Calculated properties

r²SCAN+rVV10 run on C₃₁H₁₆BF₁₃N₂ (P1) finished: mean atoms-in-molecules (AIM) charge on C = 0.28 e, mean atoms-in-molecules (AIM) charge on H = 0.07 e, mean atoms-in-molecules (AIM) charge on B = 2.43 e, mean atoms-in-molecules (AIM) charge on N = -1.51 e, mean atoms-in-molecules (AIM) charge on F = -0.70 e
r²SCAN+rVV10 run on Ba₃LuS₆Y (R-3c) finished: mean atoms-in-molecules (AIM) charge on Ba = 1.49 e, mean atoms-in-molecules (AIM) charge on Lu = 1.92 e, mean atoms-in-molecules (AIM) charge on Y = 2.00 e, mean atoms-in-molecules (AIM) charge on S = -1.40 e